## GaAl2As3 (Imm2)
r2SCAN+rVV10 results
remark: doubtful
mean electron effective mass: 0.32 m_e

## Ba2ScNbO6 (P4/mmm), +3% uniaxial strain along [110]
rev-vdW-DF2 results
remark: doubtful
mean electron effective mass: 0.44 m_e